First-principles data

- Y2FeC2 (C2/m), (001) surface, 16.9 Å film: DFT-HSE06 computed band gap E_g 0.00 eV
- CsKCdPb (Ama2), Ba substituting for K, 25% Ba: DFT-HSE06 (remark: doubtful) total spin magnetic moment of the cell 0.250 μ_B, max. atomic spin moment m_s 0.009 μ_B
- Zr4SiC2 (Cmcm), Cl substituting for C, 1 in 8: DFT-r2SCAN substitution energy E_sub 0.16 eV
- Y3PtGa3 (P-1), Ge_Ga defect (next to 1 Ga and 3 Pt), 1/12 substitution: HSE12 DOS near E_F (about ±0.4 eV) 0.347 states/eV per atom
- Ta4Mo, (100) film, about 11 Å thick ({210} on the underlying cubic axes): DFT-HSE06 DOS near E_F (about ±0.2 eV) 0.786 states/eV per atom
- Pt5In (C2/m): DFT-r2SCAN DOS near E_F (about ±0.2 eV) 0.871 states/eV per atom
- LaRhAsO (P4/nmm), neutral v_As defect, 32-site supercell, all Δμ = 0 relative to the elemental phases: r2SCAN+rVV10+SOC (remark: doubtful: it includes the strain energy of another functional's geometry) defect formation enthalpy ΔH_f 2.31 eV
- Lu2SnTe (I-42d): LAK (remark: doubtful: it includes the strain energy of another functional's geometry) ΔE_f -0.45 eV atom⁻¹